First-principles data

bare GaN(10-10), Cl atom (bonded to Si; Cl-Si 2.09 Å; one of 2 alike) of intact adsorbed Si2Cl6, coverage 1.01 per nm² by r2SCAN+rVV10 (remark: partly dissociated, with a bond stretched by over 18%; at best metastable, as a reacted form is lower) -> Δz above the uppermost heavy atom of the adsorbate-free surface 3.2 angstrom
clean c-TaN(100) with a distorted structure, Mo atom (in Cl4MoO; bonded to O and 4 Cl, and to N and 2 Ta of the surface) of reacted MoOCl4 (split into Cl4Mo (on N and Ta) and O (on Ta)), surface concentration Γ = 0.65 nm⁻² by r2SCAN+rVV10 (remark: the thin slab distorts; the surface is metastable, as it has a lower form; other products may be lower) -> Δz above the uppermost heavy atom of the adsorbate-free surface 1.5 angstrom
bare C54-phase TiSi2(001), Mo atom (in Cl3Mo; bonded to 3 Cl, and to 2 Si and 2 Ti of the surface) of reacted MoCl5 (split into Cl3Mo (on Si and Ti) and 2 × Cl (on Ti)), surface concentration Γ = 0.64 nm⁻² by r2SCAN+rVV10 (remark: the thin slab distorts; the surface is metastable, as it has a lower form; may be in another magnetic state; other products may be lower) -> Δz above the uppermost heavy atom of the adsorbate-free surface 2.0 angstrom
bare MgO(100), O atom (bonded to C; O-C 1.14 Å; one of 2 alike) of intact adsorbed Mo(CO)6, coverage 0.71 per nm² by r2SCAN+rVV10 (remark: a bond of the surface opens) -> Δz above the uppermost heavy atom of the adsorbate-free surface 4.3 angstrom
hydroxylated α-Al2O3(0001), with 15.3 bridging OH per nm², C atom (in C5O5W; bonded to O and W; C-O 1.15 Å, C-W 1.96 Å) of the adsorbed product of the step W(CO)6 → W(CO)5* + CO, coverage 0.73 per nm² by r2SCAN+rVV10 (remark: the product may have lower forms) -> Δz above the uppermost heavy atom of the adsorbate-free surface 4.5 angstrom
β-Si3N4 (0001) surface without adsorbates, Cl atom (bonded to Ta; Cl-Ta 2.30 Å) of intact adsorbed TaCl5, surface concentration Γ = 0.67 nm⁻² by r2SCAN+rVV10 (remark: the surface is metastable, as it has a lower form; partly dissociated, with a bond stretched by over 18%) -> Δz above the uppermost heavy atom of the adsorbate-free surface 3.9 angstrom